Calculations on the (001) surface plane of zabuyelite (lithium carbonate) (C2/c, monoclinic) (t_film = 8.7 Å) with PBE yield a surface energy of 0.17 J/m2.

Calculations on the (001) surface plane of orthorhombic-I hafnium oxide (t_film = 15.1 Å) with PBE (remark: doubtful: it includes the strain energy of another functional's geometry) yield a surface energy of 1.68 J/m2.